DFT results

At the r2SCAN+U level, CrSnTaO6 [P-31c] shows an electric field gradient Vzz at Cr of 0.40 ×10²¹ V/m², a Cr-site field-gradient asymmetry parameter of 0.03, a modulus of the chromium nuclear quadrupole coupling e²Qq/h of 1.46 MHz, a highest zero-field quadrupole resonance frequency of the Cr nuclei of 0.729 MHz, an electric field gradient Vzz at Sn of 4.80 ×10²¹ V/m² and a Sn-site field-gradient asymmetry parameter of 0.00.